DFT results

r2SCAN on r2SCAN+rVV10 geometries predicts that reacted GaMe3 (split into C2H6Ga (on O) and CH3 (on Al)) on bare amorphous Al2O3 (coverage 0.90 per nm²) (remark: one small patch, and a learned potential made the glass; other products may be lower) has an adsorbate-induced vacuum level shift relative to the adsorbate-free surface of -0.19 eV.
r2SCAN on r2SCAN+rVV10 geometries gives intact adsorbed SiMe2(NMe2)2 on bare anatase TiO2(101) (coverage 0.86 per nm²) an adsorbate-induced vacuum level shift relative to the adsorbate-free surface of -1.35 eV.
r2SCAN on r2SCAN+rVV10 geometries gives the adsorbed product of the step O-H* + Si2Cl6 → O-Si(SiCl3)Cl2* + HCl (SiCl3 = trichlorosilyl) on Si0.5Ge0.5(100) with Si–OH and Ge–H on every dimer, alternating sides along the dimer row (coverage = 0.82/nm2) (remark: one random arrangement of the alloy; the product may have lower forms) an adsorbate-induced vacuum level shift relative to the adsorbate-free surface of 0.30 eV.
r2SCAN on r2SCAN+rVV10 geometries gives intact adsorbed AsH3 on fluorinated monoclinic HfO2(001) surface with 7.6 bridging F atoms per nm² (coverage = 0.95/nm2) (remark: one of several forms of this termination; the surface is metastable, as it has a lower form) an adsorbate-induced vacuum level shift relative to the adsorbate-free surface of -0.64 eV.